First-principles data

HfZrWC (space group P6̄m2) (uniaxial strain ∥ [0001]: -2%) was studied in PBEsol, where its D(E) averaged from about 0.2 eV below to about 0.2 eV above E_F equals 0.863 states/eV per atom, its energy relative to the unstrained structure equals 4.892 meV per atom and its uniaxial stress (tension positive) equals -4.788 GPa.
multilayer Ti₃C₂ MXene (under 8 GPa pressure) was studied in LDA (VWN) (remark: doubtful), where its D(E) averaged from about 0.2 eV below to about 0.2 eV above E_F equals 0.281 states/eV per atom.
CuGaAl (space group Fmmm) (+3% equibiaxial strain in (001), other strain components zero) was studied in PBEsol, where its D(E) averaged from about 0.2 eV below to about 0.2 eV above E_F equals 0.356 states/eV per atom, its energy relative to the unstrained structure equals 17.57 meV per atom and its average in-plane stress (tensile positive) equals 6.006 GPa.
MgHg₂BeO₄ (space group Pmmm) (under 3 GPa pressure) was studied in PBE, where its D(E) averaged from about 0.2 eV below to about 0.2 eV above E_F equals 0.148 states/eV per atom.
ZrNb₂N₃ (space group Immm) (+1% (001) biaxial strain) was studied in r2SCAN, where its D(E) averaged from about 0.2 eV below to about 0.2 eV above E_F equals 0.344 states/eV per atom, its energy relative to the unstrained structure equals 3.449 meV per atom and its average in-plane stress (tensile positive) equals 4.976 GPa.
Within PBEsol, Ba2BiNbO6 (space group P4/mmm) is found to have a D(E) averaged from about 0.2 eV below to about 0.2 eV above E_F of 0.114 states/eV per atom.
Within LDA+SOC, beta′-AgZn (space group Pm-3m) (+0.75% shear strain between [001] and [110]) is found to have a D(E) averaged from about 0.2 eV below to about 0.2 eV above E_F of 0.242 states/eV per atom and a ⟨v_F⟩ of 14.09 10⁵ m/s.
Within PBEsol, Pt2Si (space group I4/mmm) (-0.5% biaxial strain in the (001) plane) is found to have a D(E) averaged from about 0.2 eV below to about 0.2 eV above E_F of 0.242 states/eV per atom, a ⟨v_F⟩ of 10.88 10⁵ m/s, an energy relative to the unstrained structure of 0.753 meV per atom and an average in-plane stress (tensile positive) of -1.689 GPa.
NbMoAl₆ (space group P6̄m2) was studied in LDA, where its D(E) averaged from about 0.2 eV below to about 0.2 eV above E_F equals 0.607 states/eV per atom.
ruthenium disulphide (space group P3̄m1) was studied in r2SCAN, where its D(E) averaged from about 0.2 eV below to about 0.2 eV above E_F equals 0.765 states/eV per atom, its ⟨v_F⟩ equals 2.724 10⁵ m/s, its degree of spin polarisation around E_F equals -49.84 % and its maximum site-projected spin moment equals 0.935 μB.
Within vdW-DF-cx, IrAg3 (space group Cmmm) (at 4 GPa) is found to have a D(E) averaged from about 0.2 eV below to about 0.2 eV above E_F of 0.593 states/eV per atom and a ⟨v_F⟩ of 5.478 10⁵ m/s.
Within rSCAN, Ru2CoAgAl4 (space group R-3m) is found to have a D(E) averaged from about 0.2 eV below to about 0.2 eV above E_F of 0.392 states/eV per atom.